Simulation summary

Crystal; System; Theory; Remark; E_th (thermochemical, 0 K) [eV]
gas-phase dissociative attachment (e + Ta(NH2)2 → NH2⁻ + Ta(NH2)); -; CCSD(T)//ωB97X-D3(BJ); not checked against measurements; 3.65
the gas-phase dissociative electron attachment e⁻ + AlCl(OSiH3) → AlCl + SiH3O⁻; -; r2SCAN-D4//ωB97X-D3(BJ); not checked against measurements; 0.74
gas-phase dissociative electron attachment e⁻ + SiMeF3 → SiMeF2⁻ + F; -; CCSD(T)//ωB97X-D3(BJ); not checked against measurements; 5.50
electron-induced heterolytic cleavage MoH(CO)3 → Mo(CO)3⁺ + H⁻ in the gas phase; -; B2GP-PLYP-D3(BJ)//ωB97X-D3(BJ); not checked against measurements; 9.25
gas-phase negative ion formation via e⁻ + ReBr2 → ReBr⁻ + Br; -; PBE0-D3(BJ)//ωB97X-D3(BJ); not checked against measurements; 2.43
gas-phase dissociative ionization e⁻ + TiCl(OMe) → TiCl + OCH3⁺ (rearranged) + 2 e⁻; -; CCSD(T)//ωB97X-D3(BJ); not checked against measurements; 12.25
gas-phase negative ion formation via e⁻ + FeF2 → FeF⁻ + F; -; CCSD(T)//ωB97X-D3(BJ); not checked against measurements; 4.36
gas-phase dissociative electron attachment e⁻ + Si(iPr)F3 → SiF3 + iPr⁻; -; B2GP-PLYP-D3(BJ)//ωB97X-D3(BJ); not checked against measurements; 4.28
gas-phase EI fragmentation HCN + e⁻ → [CN]⁺ + H + 2e⁻; parent molecule: hydrogen cyanide; CCSD(T)//ωB97X-D3(BJ); -; 19.38
gas-phase dissociative ionization e⁻ + AsH2(SiMe3) → AsH2⁺ + SiMe3 + 2 e⁻; -; CCSD(T)//ωB97X-D3(BJ); not checked against measurements; 12.27
gas-phase negative ion formation via e⁻ + Ta(O)H → TaO⁻ + H; -; ωB97M-V//ωB97X-D3(BJ); "not checked against measurements; a ground state's spin is unsure"; 1.66
dissociative (e,2e) ionization of gas-phase Sn(NH2) to NH2⁺ and neutral Sn; -; ωB97M-V//ωB97X-D3(BJ); "not checked against measurements; an atom's spin-orbit lowering may be too small"; 14.13
gas-phase dissociative ionization e⁻ + RhCp(CO) → Rh(CO)⁺ + Cp + 2 e⁻; -; ωB97M-V//ωB97X-D3(BJ); "not checked against measurements; unsure, as CCSD(T) disagrees; a ground state's spin is unsure"; 10.52
the gas-phase dissociative electron attachment e⁻ + GeH(OMe) → Ge(OMe)⁻ + H; -; PBE0-D3(BJ)//ωB97X-D3(BJ); not checked against measurements; 2.04
the gas-phase dissociative ionization e⁻ + HfF4(NHMe2) → HfF3(NHMe2)⁺ + F + 2 e⁻; -; r2SCAN-D4//ωB97X-D3(BJ); not checked against measurements; 12.50
gas-phase dissociative electron attachment e⁻ + SiCl(NHMe) → SiCl + NHMe⁻; -; PBE0-D3(BJ)//ωB97X-D3(BJ); not checked against measurements; 3.88
gas-phase dissociative electron attachment e⁻ + C5Me5 → C9H12⁻ (SMILES CC1=C(C)C(C)=C(C)[C]1) + CH3; parent molecule: pentamethylcyclopentadienyl radical; r2SCAN-D4//ωB97X-D3(BJ); not checked against measurements; 2.92
gas-phase dissociative ionization e⁻ + TaCl2(OEt) → TaCl2 + OEt⁺ (rearranged) + 2 e⁻; -; CCSD(T)//ωB97X-D3(BJ); "not checked against measurements; a ground state's spin is unsure"; 11.52
dissociative attachment process e + LaF3 → F⁻ + LaF2 in the gas phase; -; r2SCAN-D4//ωB97X-D3(BJ); not checked against measurements; 3.33
gas-phase dissociative ionization e⁻ + CH3C≡CH → CH3CC + H⁺ + 2 e⁻; parent molecule: propyne; r2SCAN-D4//ωB97X-D3(BJ); -; 19.17
electron-induced heterolytic cleavage TiCl3Br → TiCl2Br⁺ + Cl⁻ in the gas phase; -; PBE0-D3(BJ)//ωB97X-D3(BJ); not checked against measurements; 9.15
gas-phase dissociative ionization e⁻ + W(C2Me2)(CO)4 → W(CO)4⁺ + MeC≡CMe + 2 e⁻; C2Me2: 2-butyne; r2SCAN-D4//ωB97X-D3(BJ); not checked against measurements; 10.84
gas-phase dissociative attachment (e + SeCl(NCO) → NCO⁻ + SeCl); -; r2SCAN-D4//ωB97X-D3(BJ); not checked against measurements; -0.95
gas-phase dissociative ionization e⁻ + ZnH(OiPr) → ZnH + OiPr⁺ (rearranged) + 2 e⁻; -; CCSD(T)//ωB97X-D3(BJ); not checked against measurements; 9.72